Simulation summary

CrB-type YSi (space group Cmcm) was studied in PBE+D3, where its volume equals 21.0 Å³ per atom.

When CsI (Pm-3m) is measured, the zone-centre LO phonon is 90 cm⁻¹ (CsCl type). Within r2SCAN+D3, B2 CsI is found to have a maximum phonon frequency at Γ with the non-analytical term correction of 89.6 1/cm and a LO phonon frequency at Γ of 89.6 1/cm.

Within PBEsol, harmonic, on the crystal relaxed again in that, zircon LuVO4 is found to have a maximum phonon frequency at Γ with the non-analytical term correction of 955 1/cm.

Within DFT-PBEsol, Ta2AlC MAX phase (space group P63/mmc) is found to have a single-crystal elastic constant C33 of 342 GPa, a single-crystal elastic constant C44 of 160 GPa and a single-crystal elastic constant C66 of 119 GPa.